Relaxed structures from a DFT study of B on C's site next to S on C's site in C (Fd-3m)

They can include metastable forms and reference structures, such as a clean host or a free molecule. Learned potentials proposed many of the starting structures, and made any amorphous part.

A periodic cell (BC254S, charge +1), relaxed in HSE06:
256
Lattice="-7.0907 7.0907 7.0907 7.0907 -7.0907 7.0907 7.0907 7.0907 -7.0907" pbc="T T T"
C 6.202 6.203 -6.202
C 7.086 5.32 -5.317
C 5.317 7.091 -5.317
C 6.201 4.432 -4.431
C 4.431 6.204 -4.431
C 3.546 3.544 -3.545
C 7.084 3.547 -3.544
C 5.316 5.318 -3.545
C 3.546 7.092 -3.546
C 2.661 2.659 -2.658
C 6.201 2.658 -2.659
C 4.431 4.43 -2.661
C 7.967 4.435 -2.656
C 2.662 6.206 -2.661
C 6.202 6.205 -2.66
C 4.432 7.977 -2.662
C 9.719 2.654 -2.627
C 3.546 1.773 -1.772
C 7.086 1.773 -1.771
C 10.626 1.763 -1.751
C 1.778 3.546 -1.769
C 5.316 3.544 -1.773
C 8.845 3.55 -1.756
C 3.546 5.315 -1.776
C 7.086 5.319 -1.771
C 5.317 7.089 -1.776
C 3.543 8.862 -1.778
C 2.66 0.888 -0.885
C 6.202 0.888 -0.887
C 9.739 0.885 -0.873
C 0.9 2.658 -0.872
C 4.431 2.659 -0.886
C 7.968 2.658 -0.877
C 2.661 4.43 -0.886
C 6.202 4.428 -0.888
C 0.886 6.205 -0.886
C 4.432 6.195 -0.895
C 2.655 7.974 -0.895
C 0 -0.001 0.004
C 3.546 0.004 -0.002
C 7.091 0.004 -0.001
C 10.635 -0.003 0.006
C 1.78 1.774 0.008
C 5.317 1.774 0
C 8.857 1.772 0.008
C 0.002 3.546 0.006
C 3.546 3.544 0.001
C 7.086 3.544 0.004
C 1.771 5.314 -0.001
C 5.318 5.31 -0.005
C 3.54 7.074 -0.017
C 1.752 8.859 -0.02
C 2.655 -0.88 0.883
C 6.207 -0.877 0.883
C 9.75 -0.886 0.889
C 0.887 0.888 0.888
C 4.431 0.889 0.886
C 7.975 0.888 0.89
C 11.522 0.886 0.889
C -0.886 2.659 0.889
C 2.662 2.659 0.89
C 6.202 2.659 0.889
C 9.748 2.658 0.89
C 0.886 4.43 0.889
C 4.432 4.428 0.886
C 7.977 4.429 0.888
C -0.889 6.206 0.89
C 2.656 6.196 0.884
C 6.205 6.191 0.877
C 4.436 7.946 0.857
C 0.876 7.974 0.883
C 2.625 9.752 0.853
C 0.879 11.526 0.883
C 3.453 8.784 1.682
C 3.543 -1.758 1.771
C 7.107 -1.755 1.769
C 10.637 -1.774 1.774
C 1.77 0.004 1.774
C 5.319 0.006 1.772
C 8.866 0.004 1.774
C -0.001 1.773 1.774
C 3.546 1.774 1.775
C 7.089 1.774 1.775
C 10.636 1.773 1.774
C -1.773 3.544 1.774
C 1.773 3.544 1.774
C 5.317 3.544 1.774
C 8.864 3.544 1.774
C -0.005 5.315 1.774
C 3.544 5.313 1.773
C 7.093 5.312 1.773
C -1.774 7.092 1.775
C 1.755 7.074 1.769
C 5.328 7.069 1.764
C -0.006 8.862 1.772
C -1.775 10.634 1.775
C 1.757 10.638 1.771
C 9.753 -2.658 2.66
C 2.625 -2.626 2.657
C 6.235 -2.629 2.664
C 0.876 -0.877 2.659
C 4.431 -0.877 2.66
C 7.985 -0.878 2.66
C -0.889 0.888 2.659
C 2.658 0.889 2.659
C 6.204 0.889 2.66
C 9.751 0.888 2.659
C -2.659 2.658 2.659
C 0.886 2.659 2.659
C 4.432 2.659 2.66
C 7.976 2.659 2.66
C -0.889 4.43 2.659
C 2.658 4.428 2.66
C 6.205 4.429 2.659
C -2.66 6.204 2.66
C 0.877 6.195 2.66
C 4.432 6.196 2.66
C 2.629 7.946 2.664
C -0.89 7.977 2.66
C -2.66 9.749 2.66
C 0.876 9.749 2.659
C 1.752 -1.753 3.55
C 5.319 -1.759 3.547
C 8.871 -1.767 3.546
C -0.005 0.005 3.545
C 3.543 0.006 3.547
C 7.092 0.004 3.545
C -1.774 1.773 3.544
C 1.772 1.774 3.545
C 5.317 1.774 3.545
C 8.863 1.773 3.544
C -3.544 3.544 3.544
C -0.002 3.544 3.545
C 3.546 3.544 3.545
C 7.09 3.544 3.545
C -1.774 5.318 3.544
C 1.767 5.31 3.546
C 5.319 5.313 3.547
C -3.545 7.091 3.545
C -0.004 7.089 3.545
C -1.775 8.864 3.545
C 1.758 8.862 3.547
C 3.453 -3.454 3.625
C 7.111 -3.536 3.556
C 3.536 7.069 3.556
C 7.99 -2.649 4.434
C 2.655 -0.877 4.435
C 6.207 -0.88 4.436
C 0.885 0.888 4.43
C 4.432 0.889 4.432
C 7.976 0.888 4.43
C -0.887 2.658 4.429
C 2.66 2.659 4.43
C 6.202 2.659 4.43
C 9.749 2.659 4.429
C -2.659 4.432 4.429
C 0.884 4.428 4.43
C 4.431 4.429 4.433
C 7.977 4.43 4.43
C -4.43 6.203 4.43
C -0.888 6.205 4.43
C 2.649 6.191 4.434
C 6.206 6.197 4.434
C -2.66 7.979 4.43
C 0.879 7.973 4.436
C 6.253 -4.399 4.482
C 4.436 -2.629 4.463
C 4.398 7.927 4.481
C 7.113 -5.313 5.341
C 5.328 -3.536 5.34
C 3.54 -1.755 5.335
C 7.093 -1.77 5.321
C 1.771 0.004 5.32
C 5.317 0.004 5.32
C 8.861 -0.001 5.314
C 0.001 1.773 5.314
C 3.546 1.774 5.317
C 7.085 1.773 5.314
C -1.772 3.547 5.313
C 1.776 3.544 5.314
C 5.317 3.544 5.318
C 8.861 3.544 5.314
C -3.545 5.32 5.314
C 0.001 5.319 5.314
C 3.544 5.312 5.321
C 7.091 5.314 5.319
C -5.315 7.09 5.319
C -1.773 7.095 5.314
C 1.769 7.088 5.321
C 5.313 7.068 5.341
C 6.206 -6.207 6.212
C 4.432 -4.432 6.213
C 2.656 -2.657 6.213
C 6.205 -2.649 6.218
C 0.886 -0.887 6.204
C 4.432 -0.878 6.214
C -0.883 0.883 6.198
C 2.662 0.888 6.203
C 6.202 0.888 6.204
C -2.659 2.659 6.195
C 0.895 2.658 6.196
C 4.431 2.659 6.205
C 7.967 2.659 6.195
C -4.436 4.435 6.198
C -0.884 4.435 6.195
C 2.66 4.429 6.205
C 6.202 4.43 6.206
C -6.205 6.205 6.204
C -2.66 6.214 6.195
C 0.885 6.204 6.205
C 4.432 6.19 6.219
C 5.319 -5.32 7.096
C 3.544 -3.545 7.096
C 1.771 -1.771 7.095
C 5.318 -1.767 7.099
C 0.002 -0.003 7.088
C 3.546 0.004 7.094
C 7.086 -0.001 7.09
C -1.772 1.771 7.077
C 1.78 1.772 7.086
C 5.316 1.773 7.091
C -3.548 3.547 7.076
C 0.016 3.55 7.074
C 3.546 3.544 7.092
C 7.086 3.544 7.089
C -5.32 5.319 7.09
C -1.769 5.338 7.071
C 1.776 5.319 7.09
C 5.316 5.311 7.098
C -0.856 2.654 7.948
C -2.662 4.465 7.944
C 4.432 -2.658 7.981
C 2.661 -0.886 7.979
C 0.899 0.885 7.967
C 4.431 0.888 7.979
C 2.662 2.658 7.976
C 6.201 2.659 7.977
C 0.894 4.434 7.975
C 4.432 4.428 7.981
C -1.694 3.637 8.772
C 3.546 -1.774 8.865
C 1.778 -0.003 8.863
C 0.021 1.762 8.855
C 3.546 1.773 8.864
C 1.777 3.546 8.863
C -0.837 0.837 9.717
C 2.661 0.886 9.75
C 2.662 -2.663 9.75
C 0.9 -0.901 9.751
S -2.651 2.651 9.758
C 0.894 2.658 9.75
C 1.78 -1.78 10.635
C 0.022 -0.023 10.632
C 1.777 1.771 10.638
B -1.658 1.657 10.752
C 0.893 0.884 11.525

A periodic cell (BC254S, net moment 1 μB), relaxed in HSE06:
256
Lattice="-7.0907 7.0907 7.0907 7.0907 -7.0907 7.0907 7.0907 7.0907 -7.0907" pbc="T T T"
C 6.202 6.204 -6.203
C 7.085 5.321 -5.317
C 5.318 7.093 -5.318
C 6.2 4.433 -4.431
C 4.433 6.207 -4.431
C 3.547 3.545 -3.546
C 7.083 3.546 -3.545
C 5.316 5.32 -3.544
C 3.549 7.095 -3.544
C 2.662 2.659 -2.659
C 6.2 2.659 -2.659
C 9.731 2.654 -2.654
C 4.431 4.43 -2.66
C 7.969 4.436 -2.66
C 2.664 6.208 -2.659
C 6.201 6.208 -2.657
C 4.432 7.979 -2.656
C 2.66 9.749 -2.656
C 3.546 1.773 -1.773
C 7.085 1.773 -1.772
C 1.779 3.546 -1.77
C 5.317 3.544 -1.774
C 8.852 3.546 -1.77
C 3.546 5.314 -1.776
C 7.087 5.32 -1.772
C 5.315 7.092 -1.768
C 3.543 8.862 -1.769
C 1.773 10.633 -1.77
C 2.661 0.888 -0.885
C 6.203 0.891 -0.887
C 9.743 0.888 -0.881
C 0.899 2.656 -0.876
C 4.431 2.659 -0.886
C 7.972 2.659 -0.884
C 2.66 4.428 -0.886
C 6.202 4.429 -0.888
C 4.429 6.194 -0.892
C 2.652 7.971 -0.891
C 0 -0.001 0.001
C 3.547 0.006 -0.001
C 7.095 0.01 -0.002
C 10.638 0 0.001
C 1.779 1.774 0.006
C 5.318 1.775 0
C 8.861 1.775 0.002
C -0.001 3.543 0.001
C 3.546 3.543 0.001
C 7.089 3.545 0
C 1.767 5.309 -0.001
C 5.317 5.31 -0.004
C 3.534 7.066 -0.014
C 1.745 8.855 -0.017
C 2.657 -0.878 0.885
C 6.217 -0.867 0.884
C 9.756 -0.881 0.887
C 0.886 0.888 0.887
C 4.433 0.891 0.886
C 7.981 0.894 0.888
C 11.524 0.888 0.886
C 2.661 2.658 0.89
C 6.204 2.66 0.887
C 9.751 2.66 0.886
C 0.88 4.425 0.887
C 4.431 4.427 0.886
C 7.978 4.429 0.885
C 2.646 6.186 0.885
C 6.201 6.193 0.88
C 4.408 7.942 0.873
C 0.867 7.964 0.884
C 2.611 9.732 0.867
C 0.878 11.524 0.885
C 3.381 8.734 1.709
C 3.547 -1.753 1.771
C 10.64 -1.77 1.774
C 7.132 -1.731 1.773
C 1.769 0.005 1.774
C 5.323 0.01 1.771
C 8.877 0.014 1.774
C -0.002 1.773 1.773
C 3.546 1.775 1.775
C 7.093 1.777 1.773
C 10.639 1.776 1.773
C 1.77 3.541 1.774
C 5.318 3.544 1.773
C 8.866 3.544 1.773
C -0.015 5.304 1.774
C 3.541 5.309 1.773
C 7.094 5.312 1.772
C 1.73 7.049 1.773
C 5.321 7.071 1.77
C -0.011 8.858 1.771
C -1.775 10.635 1.775
C 1.753 10.634 1.771
C 9.756 -2.655 2.66
C 2.628 -2.629 2.653
C 6.264 -2.592 2.662
C 0.875 -0.875 2.659
C 4.434 -0.873 2.659
C 8.001 -0.862 2.659
C -0.89 0.889 2.66
C 2.657 0.89 2.66
C 6.207 0.893 2.659
C 9.757 0.894 2.659
C -2.659 2.658 2.66
C 0.883 2.657 2.66
C 4.432 2.659 2.659
C 7.979 2.66 2.66
C -0.895 4.424 2.659
C 2.654 4.425 2.66
C 6.206 4.429 2.659
C -2.661 6.202 2.66
C 0.861 6.18 2.659
C 4.427 6.193 2.661
C 2.591 7.917 2.662
C -0.893 7.974 2.659
C -2.66 9.749 2.659
C 0.872 9.746 2.659
C 1.753 -1.753 3.543
C 5.328 -1.751 3.544
C 8.876 -1.762 3.546
C -0.007 0.006 3.547
C 3.544 0.007 3.546
C 7.097 0.01 3.545
C -1.774 1.774 3.548
C 1.77 1.774 3.547
C 5.318 1.775 3.545
C 8.866 1.775 3.546
C -3.543 3.542 3.547
C -0.005 3.541 3.547
C 3.545 3.543 3.545
C 7.092 3.544 3.546
C -1.776 5.315 3.546
C 1.762 5.305 3.546
C 5.319 5.312 3.546
C -3.545 7.089 3.546
C -0.01 7.084 3.545
C -1.776 8.863 3.545
C 1.75 8.853 3.544
C 3.467 -3.468 3.578
C 7.118 -3.527 3.554
C 3.527 7.063 3.554
C 4.436 -2.64 4.436
C 7.993 -2.647 4.433
C 2.654 -0.879 4.431
C 6.209 -0.875 4.435
C 0.883 0.889 4.434
C 4.431 0.89 4.431
C 7.977 0.89 4.431
C -0.889 2.658 4.435
C 2.66 2.659 4.43
C 6.202 2.659 4.43
C -2.659 4.43 4.434
C 0.882 4.426 4.431
C 4.431 4.428 4.432
C 7.981 4.428 4.433
C -4.429 6.2 4.433
C -0.891 6.204 4.431
C 2.647 6.187 4.433
C 6.209 6.195 4.432
C -2.66 7.979 4.43
C 0.875 7.972 4.435
C 6.252 -4.403 4.47
C 4.402 7.929 4.47
C 7.113 -5.313 5.334
C 5.326 -3.54 5.323
C 3.544 -1.762 5.321
C 7.093 -1.769 5.318
C 1.77 0.003 5.319
C 5.317 0.005 5.318
C 8.861 -0.001 5.315
C -0.002 1.775 5.322
C 3.546 1.774 5.317
C 7.084 1.773 5.314
C -1.772 3.547 5.321
C 1.776 3.544 5.315
C 5.317 3.544 5.318
C -3.543 5.317 5.321
C 0.001 5.32 5.315
C 3.544 5.311 5.321
C 7.092 5.313 5.319
C -5.314 7.089 5.319
C -1.774 7.096 5.314
C 1.769 7.088 5.318
C 5.312 7.068 5.334
C 3.539 8.854 5.323
C 6.206 -6.207 6.206
C 4.432 -4.433 6.201
C 2.658 -2.659 6.203
C 6.202 -2.652 6.209
C 0.884 -0.885 6.204
C 4.431 -0.882 6.206
C 7.974 -0.888 6.204
C -0.89 0.89 6.214
C 2.661 0.888 6.203
C 6.2 0.887 6.203
C -2.661 2.66 6.21
C 0.896 2.661 6.199
C 4.431 2.659 6.204
C 7.964 2.656 6.197
C -4.431 4.43 6.211
C -0.881 4.438 6.2
C 2.662 4.43 6.205
C 6.202 4.429 6.205
C -6.204 6.203 6.205
C -2.657 6.217 6.197
C 0.887 6.207 6.204
C 4.434 6.191 6.215
C 5.319 -5.319 7.089
C 3.545 -3.546 7.089
C 1.772 -1.772 7.09
C 5.315 -1.771 7.093
C -0.001 0 7.093
C 3.545 0.001 7.091
C 7.08 -0.005 7.089
C -1.783 1.783 7.106
C 1.78 1.773 7.087
C 5.315 1.772 7.091
C -3.541 3.54 7.1
C 3.547 3.544 7.092
C 7.084 3.544 7.089
C 0.024 3.556 7.077
C -5.319 5.318 7.093
C -1.765 5.345 7.073
C 1.781 5.324 7.089
C 5.316 5.311 7.097
C 6.202 -4.433 7.976
C 4.43 -2.661 7.976
C 2.661 -0.888 7.976
C 6.196 -0.89 7.978
C 0.897 0.889 7.971
C 4.43 0.886 7.978
C -0.852 2.682 7.964
C 2.663 2.659 7.977
C 6.199 2.658 7.977
C 0.904 4.444 7.976
C 4.433 4.429 7.981
C -2.642 4.479 7.958
C -1.644 3.709 8.8
C 5.314 -3.549 8.863
C 3.546 -1.776 8.863
C 1.778 -0.004 8.863
C 5.314 -0.002 8.864
C 0.019 1.769 8.861
C 3.546 1.772 8.864
C 1.781 3.549 8.864
C -0.831 0.83 9.725
C 2.662 0.884 9.75
S -2.612 2.612 9.664
C 2.664 -2.665 9.751
C 0.905 -0.905 9.752
C 0.897 2.663 9.752
C 1.783 -1.784 10.636
C 0.029 -0.03 10.628
C 1.778 1.772 10.637
B -1.661 1.66 10.732
C 0.895 0.881 11.523

A periodic cell (BC254S, charge -1), relaxed in HSE06:
256
Lattice="-7.0907 7.0907 7.0907 7.0907 -7.0907 7.0907 7.0907 7.0907 -7.0907" pbc="T T T"
C 7.943 6.168 -4.422
C 6.194 7.966 -4.449
C 7.085 7.082 -3.556
C 5.313 8.861 -3.556
C 3.547 3.548 -3.546
C 5.313 5.314 -3.546
C 8.853 5.305 -3.546
C 2.67 2.672 -2.657
C 6.21 2.659 -2.659
C 9.748 2.658 -2.659
C 4.436 4.438 -2.658
C 7.98 4.424 -2.657
C 2.659 6.212 -2.66
C 6.2 6.209 -2.662
C 4.431 7.979 -2.664
C 3.58 1.794 -1.781
C 7.094 1.773 -1.772
C 8.862 3.543 -1.771
C 1.792 3.587 -1.786
C 5.335 3.558 -1.774
C 3.557 5.338 -1.775
C 7.097 5.323 -1.777
C 1.773 7.095 -1.773
C 5.321 7.097 -1.775
C 3.547 8.864 -1.776
C 2.709 0.942 -0.883
C 6.21 0.889 -0.886
C 0.942 2.724 -0.891
C 4.464 2.687 -0.886
C 7.98 2.66 -0.885
C 11.515 2.656 -0.885
C 6.219 4.446 -0.888
C 2.687 4.467 -0.888
C 0.889 6.212 -0.886
C 4.444 6.221 -0.887
C 2.662 7.98 -0.887
C 2.652 11.512 -0.89
C 3.567 0.007 -0.003
C 5.333 1.783 0
C 8.861 1.773 0.001
C 12.387 1.758 0
C 1.983 2.013 -0.036
C 10.631 3.548 0
C 0.015 3.567 0
C 3.62 3.621 0.006
C 7.099 3.553 0
C 1.784 5.336 -0.001
C 5.346 5.348 0.001
C 0 7.093 0.001
C 3.552 7.1 0
C 1.774 8.862 0
C 3.548 10.631 -0.002
C 1.766 12.387 -0.003
S 0.901 0.872 0.661
C 4.447 0.897 0.888
C 7.976 0.886 0.886
C 11.503 0.875 0.887
C 6.216 2.668 0.887
C 9.746 2.661 0.887
C 2.767 2.772 0.893
C 7.981 4.438 0.888
C 0.897 4.451 0.887
C 4.478 4.478 0.885
C 2.667 6.217 0.886
C 6.22 6.221 0.888
C 0.886 7.978 0.886
C 4.438 7.982 0.888
C 2.661 9.747 0.887
C 0.875 11.507 0.888
C 7.09 -1.776 1.775
B 1.846 -0.073 1.803
C 5.324 0.002 1.772
C 8.858 -0.001 1.771
C 12.374 -0.027 1.77
C -0.054 1.827 1.767
C 3.584 1.806 1.779
C 7.094 1.774 1.772
C 10.627 1.771 1.771
C 8.863 3.55 1.775
C 1.799 3.58 1.77
C 5.339 3.564 1.774
C 0.001 5.327 1.771
C 3.56 5.337 1.773
C 7.098 5.327 1.778
C 1.774 7.096 1.771
C 5.325 7.098 1.778
C -0.002 8.86 1.772
C 3.549 8.864 1.775
C 1.771 10.63 1.772
C -0.033 12.37 1.779
C 0.897 2.669 2.641
C 6.207 -2.665 2.665
C 9.741 -2.662 2.661
C 4.436 -0.889 2.654
C 7.976 -0.884 2.657
C 11.503 -0.896 2.663
C 2.695 0.92 2.669
C 6.208 0.887 2.659
C 9.744 0.886 2.658
C 4.456 2.675 2.661
C 7.977 2.658 2.658
C 11.517 2.662 2.653
C -0.889 4.437 2.653
C 6.213 4.438 2.661
C 2.668 4.451 2.663
C -2.665 6.207 2.665
C 0.887 6.21 2.658
C 4.435 6.213 2.661
C -0.886 7.977 2.658
C 2.657 7.978 2.657
C 0.885 9.746 2.659
C -0.903 11.498 2.661
C 2.661 11.518 2.654
C 5.32 -1.774 3.546
C 8.861 -1.765 3.542
C 3.558 0.01 3.544
C 7.091 0.001 3.545
C 10.629 0 3.545
C 1.781 1.779 3.535
C 5.326 1.775 3.547
C 8.862 1.772 3.544
C 7.092 3.541 3.544
C 0.002 3.55 3.535
C 3.549 3.551 3.544
C -1.775 5.32 3.545
C 1.772 5.325 3.545
C 5.315 5.317 3.545
C 0.001 7.092 3.544
C 3.538 7.093 3.542
C -1.769 8.862 3.544
C 1.771 8.863 3.545
C -0.002 10.628 3.547
C 7.094 -3.549 3.558
C -3.55 7.095 3.559
C 7.089 7.09 3.563
C 4.433 -2.66 4.433
C 7.984 -2.643 4.427
C 2.658 -0.885 4.422
C 6.205 -0.885 4.432
C 0.887 0.886 4.416
C 4.439 0.883 4.434
C 7.977 0.887 4.432
C -0.885 2.658 4.421
C 2.654 2.663 4.429
C 6.204 2.653 4.432
C 9.748 2.656 4.429
C -2.661 4.434 4.432
C 0.885 4.433 4.427
C 4.426 4.428 4.432
C 7.97 4.419 4.43
C -0.884 6.206 4.429
C 2.651 6.204 4.431
C 6.191 6.193 4.433
C -2.646 7.984 4.43
C 0.886 7.977 4.432
C 4.415 7.97 4.427
C 6.212 -4.44 4.458
C -4.441 6.213 4.457
C 5.32 -3.547 5.325
C 3.544 -1.771 5.314
C 7.093 -1.765 5.317
C 1.772 0 5.308
C 5.32 0.001 5.32
C 0.001 1.772 5.308
C 3.54 1.767 5.314
C 7.09 1.77 5.319
C -1.772 3.545 5.313
C 1.766 3.542 5.315
C 5.305 3.528 5.317
C 8.862 3.537 5.315
C -3.548 5.321 5.324
C -0.001 5.317 5.315
C 3.526 5.306 5.316
C 7.069 5.283 5.31
C -1.764 7.092 5.315
C 1.768 7.09 5.318
C 5.277 7.071 5.304
C 3.538 8.861 5.317
C 7.11 -5.338 5.368
C -5.341 7.113 5.37
C 2.658 -2.657 6.203
C 6.208 -2.652 6.206
C 0.89 -0.881 6.2
C 4.43 -0.885 6.203
C -0.882 0.89 6.2
C 2.654 0.883 6.2
C 6.203 0.884 6.206
C 4.417 2.645 6.203
C -2.657 2.658 6.201
C 0.882 2.655 6.2
C 7.975 2.653 6.205
C -0.885 4.429 6.202
C 2.642 4.419 6.204
C 6.176 4.4 6.205
C -2.648 6.211 6.2
C 0.883 6.201 6.204
C 4.396 6.176 6.203
C 7.922 6.154 6.208
C 6.139 7.921 6.2
C 2.651 7.974 6.205
C 1.774 -1.768 7.09
C 5.315 -1.768 7.09
C 0.008 0.008 7.09
C 3.541 -0.001 7.09
C -1.768 1.774 7.09
C 1.765 1.765 7.09
C 5.31 1.765 7.091
C -0.001 3.541 7.09
C 3.516 3.517 7.092
C 7.08 3.53 7.091
C 5.242 5.243 7.096
C -1.768 5.315 7.089
C 1.763 5.311 7.091
C 6.85 6.88 7.054
C 0.001 7.089 7.091
C 3.528 7.079 7.089
C -4.385 6.158 7.943
C 6.182 -4.41 7.964
C 4.422 -2.649 7.976
C 2.655 -0.883 7.98
C 6.202 -0.883 7.978
C 0.887 0.886 7.98
C 4.425 0.882 7.979
C 2.642 2.643 7.979
C 6.195 2.648 7.977
C -0.881 2.653 7.98
C -2.643 4.415 7.978
C 0.881 4.426 7.979
C 4.385 4.386 7.976
C 6.092 6.097 7.983
C -0.884 6.202 7.977
C 2.646 6.197 7.977
C -3.523 5.296 8.848
C 5.302 -3.53 8.854
C 3.539 -1.766 8.866
C 1.771 0.002 8.871
C 5.314 0.001 8.866
C 0.003 1.77 8.871
C 3.536 1.765 8.869
C -1.763 3.535 8.865
C 1.765 3.538 8.868
C 5.3 3.524 8.865
C 3.526 5.304 8.863
C 2.656 -2.653 9.756
C 0.887 -0.882 9.761
C -0.883 0.887 9.761
C 2.654 0.885 9.761
C 4.426 2.65 9.752
C -2.653 2.656 9.756
C 0.885 2.655 9.761
C 3.543 -3.544 10.636
C 1.768 -1.768 10.65
C -1.77 1.769 10.649
C -3.545 3.543 10.636
C 1.773 1.774 10.654
C 0.885 0.887 11.553
